TiO2:Al (rutile, 2 Al_Ti + 1 V_O in 16 f.u.), lowest-energy configuration found, (101) film coherently strained to IrO2, space group P1, ideal rutile axes by DFT (PBEsol) (remark: not checked against measurements; the rutile cell can't hold a distortion that may lower it; functionals give different space groups; for one orientation of the dopants; undoped rutile TiO2 comes out much too soft; includes local shifts around the defects) => mean Ti polar displacement along the a axis 0.036 Å, site-averaged Ti polar displacement δb 0.033 Å, mean Ti polar displacement along the c axis 0.022 Å
BaTiO3 perovskite (2 Nb_Ti + 1 Ba vacancy per 8 f.u.), most stable configuration found, fully relaxed, monoclinic Cm, pseudocubic a ≤ b ≤ c by DFT (LDA) (remark: not checked against measurements; includes local shifts around the defects) => mean Ti polar displacement along the a axis 0.061 Å, site-averaged Ti polar displacement δb 0.061 Å, mean Ti polar displacement along the c axis 0.100 Å
(001) superlattice composed of the perovskites SrTiO3 and CaZrO3, 1 and 1 cation planes in turn, stress-free, space group Pc, pseudocubic axes a ≤ b by r2SCAN+rVV10 (remark: not checked against measurements; omits the quantum motion that keeps real SrTiO3 non-polar) => mean Ti polar displacement along the a axis 0.120 Å, site-averaged Ti polar displacement δb 0.120 Å, mean Ti polar displacement along the c axis 0.085 Å
anatase TiO2 with 1 Hf for Ti in 8 formula units, (101) film at +2% biaxial strain, space group P1, the ideal anatase cell's axes by DFT (LDA) (remark: not checked against measurements; includes local shifts around the defects) => mean Ti polar displacement along the a axis 0.006 Å, site-averaged Ti polar displacement δb 0.003 Å, mean Ti polar displacement along the c axis 0.002 Å
perovskite SrTiO3 with 1 Zr for Ti in 4 formula units, (110) film at -2% biaxial strain, space group P1, pseudocubic axes a ≤ b by r2SCAN+rVV10 (remark: not checked against measurements; for one orientation of the dopants; omits the quantum motion that keeps real SrTiO3 non-polar; includes local shifts around the defects) => mean Ti polar displacement along the a axis 0.060 Å, site-averaged Ti polar displacement δb 0.057 Å, mean Ti polar displacement along the c axis 0.013 Å
rutile TiO2 with 1 Be for Ti and 2 F for O in 16 formula units, lowest arrangement found, stress-free, space group P1, the ideal rutile cell's axes a ≤ b by DFT (LDA) (remark: not checked against measurements; the rutile cell is partly reconstructed; the rutile cell can't hold a distortion that may lower it; undoped rutile TiO2 comes out much too soft; includes local shifts around the defects) => mean Ti polar displacement along the a axis 0.033 Å, site-averaged Ti polar displacement δb 0.004 Å, mean Ti polar displacement along the c axis 0.010 Å, ionic contribution to the polarization based on formal charges 12.3 μC/cm²
8-formula-unit anatase TiO2 supercell with 1 Sn substituted for Ti, (101) film at +2% biaxial strain, space group Cm, the ideal anatase cell's axes by DFT (LDA) (remark: not checked against measurements; includes local shifts around the defects) => mean Ti polar displacement along the a axis 0.006 Å, site-averaged Ti polar displacement δb 0.000 Å, mean Ti polar displacement along the c axis 0.003 Å, ionic contribution to the polarization based on formal charges 0.9 μC/cm²
rutile-type TiO2 incorporating 3 Ga on the Ti sublattice and 1 Ga in the interstices per 12 formula units, lowest-energy arrangement identified, zero stress, space group P1, ideal rutile cell setting with a ≤ b by DFT (PBEsol) (remark: not checked against measurements; the rutile cell can't hold a distortion that may lower it; undoped rutile TiO2 comes out much too soft; includes local shifts around the defects) => mean Ti polar displacement along the a axis 0.026 Å, site-averaged Ti polar displacement δb 0.001 Å, mean Ti polar displacement along the c axis 0.036 Å, ionic contribution to the polarization based on formal charges 6.7 μC/cm²
CaTiO3 perovskite (2 Al_Ti + 1 O vacancy per 8 f.u.), lowest-energy configuration found, zero stress, space group P1, pseudocubic axes with a ≤ b ≤ c by DFT (PBEsol) (remark: not checked against measurements; includes local shifts around the defects) => mean Ti polar displacement along the a axis 0.020 Å, site-averaged Ti polar displacement δb 0.007 Å, mean Ti polar displacement along the c axis 0.024 Å
Ruddlesden-Popper Sr3Ti2O7 in which potassium occupies 1 of the Sr sites and tantalum occupies 1 of the Ti sites in each 2-formula-unit cell, lowest arrangement found, stress-free, space group Amm2, the ideal Ruddlesden-Popper cell's axes a ≤ b by r2SCAN+rVV10 (remark: not checked against measurements; includes local shifts around the defects) => mean Ti polar displacement along the a axis 0.000 Å, site-averaged Ti polar displacement δb 0.000 Å, mean Ti polar displacement along the c axis 0.020 Å
perovskite SrTiO3 with 1 Mg for Sr in 4 formula units, stress-free, space group Pm, pseudocubic axes a ≤ b ≤ c by DFT (LDA) (remark: not checked against measurements; omits the quantum motion that keeps real SrTiO3 non-polar; includes local shifts around the defects) => mean Ti polar displacement along the a axis 0.065 Å, site-averaged Ti polar displacement δb 0.000 Å, mean Ti polar displacement along the c axis 0.182 Å
Ba-doped SrTiO3 perovskite (4 Ba replacing Sr per 8 f.u.), one quasi-random cell, (001) film at +2% biaxial strain, space group Ama2, pseudocubic axes a ≤ b by DFT (PBEsol) (remark: not checked against measurements; for one orientation of the dopants; omits the quantum motion that keeps real SrTiO3 non-polar; includes local shifts around the defects) => mean Ti polar displacement along the a axis 0.140 Å, site-averaged Ti polar displacement δb 0.140 Å, mean Ti polar displacement along the c axis 0.000 Å